DFT results

At the ωB97X-D3(BJ) level, the vapor-phase conversion of AlCl₃ and Si₂H₆ into AlHCl₂ and SiH₃SiH₂Cl by exchange of ligands shows a length of the newly formed Al–H bond in the first product of 1.56 Å, a Mayer bond order between the newly bonded Al and H atoms in the first product of 0.96, a charge on Al in the first product from Hirshfeld population analysis of 0.54 e, a length of the newly formed Si–Cl bond in the second product of 2.06 Å, a Mayer bond index for the Si-Cl bond formed in the second product of 1.11 and a q_Hirshfeld(Si) at the reaction site in the second product of 0.25 e. At the PBE0-D3(BJ)/SMD//B3LYP-D4 level, the aqueous cleavage of the Ga-O bond of Ga(OH)2(H2O)-OZn(OH)(H2O)2 (a cluster model of an oxide of In, Ga, Zn or Sn, such as IGZO or ITO) by F⁻ (3 further explicit waters, etchant at 1 mol/L, a path on which the metal first binds the new group) (remark: this method missed its lab check; the metal has fewer neighbors than in many solids, so may react far more easily than its film; the metal may hold too few waters; ωB97M-V's barriers on metals are below measured ones; forms with a further bridge, which can be much lower, were left out) shows a Gibbs free energy barrier at 25 °C (largest rise from the reactants or any preceding minimum) of 29.2 kJ mol⁻¹ and a log10 of the reaction rate per bond in 1/s from the Eyring equation at 25 °C with 1 M etchant of 7.7. According to scalar-relativistic CCSD(T), an isolated neutral C–Cu atom pair (lowest state found, referenced to the free atoms) (remark: not checked against measurements) has an interaction energy at a separation of 0.9 Å of 34.30 eV, an interaction energy at a separation of 1 Å of 20.13 eV, an interaction energy at a separation of 1.1 Å of 11.32 eV, an interaction energy at a separation of 1.2 Å of 5.732 eV, an interaction energy at a separation of 1.3 Å of 2.229 eV and an interaction energy at a separation of 1.4 Å of 0.108 eV. According to HSE06 + Boltzmann transport with a constant relaxation time, Mg3Au (P63cm) (r2SCAN structure) (remark: the same calculation in r2SCAN missed its lab check on Hall coefficients for a constant mean free path; a component's sign depends on the scattering that is assumed; may not be converged) has a weak-field ordinary Hall coefficient at 295 K with the magnetic field along the a axis of 1.97 ×10⁻¹⁰ m³/C, an ordinary Hall resistivity per unit field ρH/B at 295 K for weak B along c (negative for electron-like conduction) of 0.372 ×10⁻¹⁰ m³/C and a 295 K ordinary Hall coeff. (low field, avg. over directions, − for electrons, + for holes) of 1.43 ×10⁻¹⁰ m³/C. At the PBEsol + Boltzmann transport with a constant mean free path level, zirconium diarsenide (#62) (r2SCAN-relaxed structure, b < a < c) (remark: not checked against measurements) shows a [ρ(B) − ρ(0)]/ρ(0) (orbital, B ⊥ J, mean of three axes, Bλ = 100 T nm) of 4.5 %, a [ρ(B) − ρ(0)]/ρ(0) (orbital, B ⊥ J, mean of three axes, Bλ = 1000 T nm) of 140 %, a longitudinal orbital MR ratio [ρ(B) − ρ(0)]/ρ(0) at Bℓ = 100 T nm, three-axis mean of 1.7 % and a longitudinal orbital MR ratio [ρ(B) − ρ(0)]/ρ(0) at Bℓ = 1000 T nm, three-axis mean of 30 %. According to r2SCAN, B-doped layered hexagonal Al₀.₇₅Sc₀.₂₅N (12.5% of cation sites, layers held flat) (zero external stress, random alloy modelled by one Al₃₀Sc₁₂B₆N₄₈ SQS) (remark: not checked against measurements) has an energy above the wurtzite phase of 196.7 meV per formula unit. According to r2SCAN, trisilicon tetranitride (#176) (β-Si₃N₄-type phase, compressive loading in the [101̄0] direction, remaining stresses relaxed to zero) has a compressive Cauchy stress at a compressive strain of 0.8% of 2.74 GPa, a compressive Cauchy stress at a compressive strain of 2% of 6.71 GPa, a compressive Cauchy stress at a compressive strain of 4% of 13.1 GPa, a compressive Cauchy stress at a compressive strain of 6% of 18.9 GPa, a compressive Cauchy stress at a compressive strain of 8% of 24.2 GPa and a compressive Cauchy stress at a compressive strain of 10% of 28.8 GPa. According to ωB97M-V//ωB97X-D3(BJ), the gas-phase ion-pair formation e⁻ + HfF4(NCMe) → HfF3(NCMe)⁺ + F⁻ + e⁻ (NCMe: acetonitrile) (remark: not checked against measurements) has a thermodynamic threshold (T = 0 K) of 9.03 eV. According to rev-vdW-DF2//r2SCAN+rVV10, MoOCl4 adsorbed on a full inhibitor layer of ethanol (bound by EtOH + OH* → C2H5O* + H2O; 3.4 per nm²), less one molecule per cell, on OH-terminated amorphous SiO₂ (4.1 OH nm⁻²) (1.45 nm² surface unit cell) (remark: not checked against measurements; one patch of a glass that a learned potential made; the slab has a lower form) has a molecular adsorption energy (negative if bound) of -0.86 eV. According to HSE06, the Ge–vacancy complex (Ge_Ga–V_Ga) in gallium mononitride (Q = -1, S = 1/2, point group ~Cs) has an integrated spin density summed over all Ga sites of -0.02 electrons, an integrated spin density summed over all Ge sites of 0.00 electrons and an integrated spin density summed over all N sites of 1.02 electrons. According to rev-vdW-DF2//r2SCAN+rVV10, the reaction F* + aniline → NHPh* + HF on Al₂O₃ (amorphous, 7.2 surface F per nm²) (1.11 nm² surface unit cell) (remark: r2SCAN+rVV10 missed its lab check on barriers; one patch of a glass that a learned potential made; the slab has a lower form) has an ETS relative to the separated reactants of 0.36 eV. According to a collision-limit estimate on ωB97M-V//PBE0-D3(BJ), the gas-phase reaction [Sn(OEt)2]2 → 2 Sn(OEt)2 (remark: not checked against measurements) has an upper-limit estimate of log10(k∞ / s⁻¹) at T = 200 °C of 0.5, an upper-limit estimate of log10(k∞ / s⁻¹) at T = 300 °C of 3.8 and an upper-limit estimate of log10(k∞ / s⁻¹) at T = 400 °C of 6.2. According to r2SCAN, a Ga atom (bonded to 4 O and 1 H; to 4 O without the defect; 1.80 Å from the defect) at interstitial H (charge -1; as H on metal; nearest metals Zn at 1.7 Å, Ga at 1.8 Å, Zn at 2.2 Å, Ga at 2.9 Å and Ga at 3.1 Å) in amorphous InGaZnO4 of low density (5.53 g/cm³) (remark: such values missed their lab check; a learned potential made the glass; usually not the lowest form at this charge) has a ⁷¹Ga quadrupole coupling constant (C_Q) of -10.3 MHz and a quadrupole asymmetry parameter η of 0.68. According to r2SCAN on r2SCAN+rVV10 geometries, reacted acetic acid (split into C2H3O2 (on Hf) and H (on O)) on hydroxyl-covered monoclinic HfO₂(1̄11) with OH densities of 2.3 nm⁻² (terminal) and 2.3 nm⁻² (bridging) (0.76 nm⁻² coverage) (remark: other products may be lower) has a vacuum level with the adsorbate relative to that of the adsorbate-free surface of -0.58 eV. According to RPBE//rev-vdW-DF2, HCHO(ads) → HCO(ads) + H(ads) on Al-terminated Al₃Ta(110) (remark: not checked against measurements) has a reaction energy at infinite separation of the adsorbed species of 0.88 eV. At the HSE06 on r2SCAN geometries level, an H atom (neighbours Ga at 1.81 Å (which has 4 O), In at 1.95 Å (5 O); nearest O at 2.40 and 2.47 Å) at interstitial H (charge -1; as H on metal; nearest metals Ga at 1.8 Å, In at 2.0 Å, Zn at 2.4 Å, In at 2.5 Å and Ga at 2.8 Å) in amorphous In-Ga-Zn oxide (In:Ga:Zn = 3:2:1) (remark: such values missed their lab check, which had only other elements; a learned potential made the glass; usually not the lowest form at this charge; includes a lasting rearrangement of the glass) shows a quadrupolar coupling C_Q(²H) of 0.061 MHz and a quadrupole asymmetry parameter η of 0.12. According to LDA, wurtzite-type AlN with magnesium substituted on 16.7% and tantalum on 8.33% of the cation sites ((0001)-oriented film at +2% biaxial strain, single Al₃₆Mg₈Ta₄N₄₈ special quasirandom structure) (remark: the same calculation in r2SCAN+rVV10 missed its lab check) has an electromechanical coupling coefficient k_t² of 24.4 %. According to r2SCAN on r2SCAN+rVV10 geometries, a surface Ru atom (bonded to 9 Ru, and to Xe of the adsorbate; level with the adsorbate-free surface's top heavy atom) beside reacted XeF2 (split into Xe (on Ru) and 2 × F (on Ru)) on bare Ru(0001) (coverage 0.99 per nm²) (remark: other products may be lower) has a Bader effective charge of ruthenium in the ground state of -0.01 e and a Q_Bader of Ru (final state, incl. core-hole charge) of -0.28 e. According to ωB97M-V//PBE0-D3(BJ), the gas-phase reaction Co(nacnac)3 → Co(nacnac)2 + nacnac (nacnac: N,N'-dimethyl-2,4-pentanediiminato) (remark: not checked against measurements; the functionals disagree widely) has a bond strength as the dissociation enthalpy at T = 298 K of 136.7 kJ mol⁻¹, a reaction free energy at 298 K and 1 bar of 44 kJ mol⁻¹, a reaction free energy at 500 K and 1 bar of -16 kJ mol⁻¹ and a reaction free energy at 700 K and 1 bar of -74 kJ mol⁻¹. At the RPBE//rev-vdW-DF2 level, cleavage of bromine from surface-bound SiHBr, with SiH and Br both staying adsorbed, on tetragonal WSi₂(112) terminated by silicon (remark: the surface itself rearranges) shows a barrier height from the adsorbed reactant to the transition state of 0.15 eV. According to RPBE//rev-vdW-DF2, Mo(NH)Br* + H* → Mo(NH)* + HBr* on the Mo/N-terminated β-Mo₂N(001) surface (remark: probably too high; only an estimate, as no saddle converged) has a barrier height from the separately adsorbed reactants of 2.82 eV. According to optB88-vdW//r2SCAN+rVV10, the reaction Ru(tmm)(CO)3 → C7H5O3Ru* + H* (by C-H scission; Ru(tmm)(CO)3 = tricarbonyl(trimethylenemethane)ruthenium) at a full inhibitor layer of butanethiol (bound by BuSH → C4H9S* + ½ H2; 6.1 per nm²) on Co(0001) (clean surface) (1.47 nm² surface unit cell) (remark: not checked against measurements; the inhibitors move aside, over an unknown barrier; the top may be a constrained point on the way into the layer) has an ETS relative to the separated reactants of 6.54 eV and a ΔETS, inhibited minus uninhibited surface, each at its best site of 8.50 eV. At the HSE06 level, Cl_i in a-In-Ga-O (In:Ga = 3:1) (site-averaged, EF at the CBM, relative to ½Cl₂) (remark: a learned potential made the glass; not checked against measurements) shows a formation energy in charge state -1 of 0.11 eV. At the r2SCAN level, gallium monophosphide (#216) (under uniaxial tension along [110], all other stress components relaxed) shows a Ga-P bond length (most elongated bond of this type) under a tensile strain of 27.5% of 2.664 Å, a Ga-P bond length (most elongated bond of this type) under a tensile strain of 30% of 2.695 Å and a Ga-P bond length (most elongated bond of this type) under a tensile strain of 32.5% of 2.719 Å. According to TASK, a Ga dangling bond (backed by three N) near the interface of Si3N4 on the polar faces of GaN (0.6 Å into the GaN from interface 1, the Ga face, (0001), of GaN against Si3N4) (remark: one site in one model; the defect moves or rebonds away from this site; the same calculation in HSE06 failed its lab check on Si and SiC) has a thermodynamic charge-state transition energy (+1/-1) from the valence band top of GaN of 1.99 eV. At the PBEsol level, the band of the Ge-H stretch of GeH bonded to three Si (one mode per cell) at the reacting site after the step PH3(g) → PH2* + H* (at the two atoms of one dimer (bare Si and bare Ge)) on clean Si(001)-2×1 (2.4 nm² cell) (remark: not checked against measurements; the product may have lower forms) shows an IR intensity per cell from the dynamic dipole normal to the surface of 15 km/mol. At the rev-vdW-DF2 level, the W(C₂H₄)F₅ adsorbate on W(110) (remark: a bond is so stretched that an adsorbate may be little more than its pieces) shows a shortest adsorbate-surface W-W bond length of 2.66 Å, a shortest adsorbate-to-substrate C–W bond distance of 2.21 Å, a shortest adsorbate-to-substrate H–W bond distance of 2.02 Å, a shortest adsorbate-to-substrate F–W bond distance of 2.10 Å, a C–H bond length in the adsorbate of 1.17 Å and a C-C bond length of the adsorbed species of 1.51 Å. At the PBEsol level, polar orthorhombic (Pca21) HfO₂ with Mg on 3.12% of the cation sites and compensating vacancies on 1.56% of the O sites (coherent with the (111) plane of the polar phase at 0% biaxial strain, in its own most stable orientation, one SQS supercell (Hf₃₁MgO₆₃)) (remark: not checked against measurements) shows a total energy relative to the ferroelectric orthorhombic (Pca2_1) film of 0.0 meV per formula unit. At the r2SCAN+rVV10 level, the 180° domain wall on the (314̄0) plane in wurtzite ZnO (array of kinks spaced 3.5 cells apart on an IDB*, wall moves as the kinks move, +3% equibiaxial strain in the (0001) plane) shows a ⟨d(Zn)⟩ in the domain interior of 1.988 Å, a Zn mean bond length (domain wall) of 1.991 Å and an average Zn bond length at the saddle point of domain-wall motion of 1.995 Å. According to ωB97M-V/SMD//B3LYP-D4 with no outer waters, the addition of HF to [HfF(OH)(H₂O)₅]²⁺ to form [HfF₂(H₂O)₆]²⁺ in aqueous solution (remark: not checked against measurements, and ωB97M-V/SMD's mean absolute error on binding constants is 8.1 log units) has a logarithmic equilibrium constant log K at 25 °C of 8.8 and a ΔrG⦵(25 °C) of -50.1 kJ mol⁻¹. At the rev-vdW-DF2 level, the NH₃ adsorbate on Rh(211) shows a shortest adsorbate-to-substrate N–Rh bond distance of 2.14 Å and a N–H bond length in the adsorbate of 1.02 Å. At the rev-vdW-DF2 level, CH₃C(CH)NC(CH₃)NC(CH₂)CH₂* + O* -> CH₃C(C)NC(CH₃)NC(CH₂)CH₂* + OH* on Cu (111) (remark: not checked against measurements) shows a reaction energy at infinite separation of the adsorbed species of 0.45 eV.